{"compound": "MnNiP", "space_group": "Pnma, orthorhombic", "method": "r2SCAN meta-GGA", "enthalpy of formation [eV per atom]": -0.64}
{"compound": "Bi2Sb2S3", "space_group": "R-3m, rhombohedral", "method": "vdW-DF-cx", "enthalpy of formation [eV per atom]": -0.27}
{"compound": "GaAlN2", "space_group": "P3m1, trigonal", "method": "HSE06 hybrid DFT", "enthalpy of formation [eV per atom]": -1.03}
{"compound": "KCuSe2", "space_group": "P-421m, tetragonal", "system": "no spin", "method": "rev-vdW-DF2", "enthalpy of formation [eV per atom]": -0.45}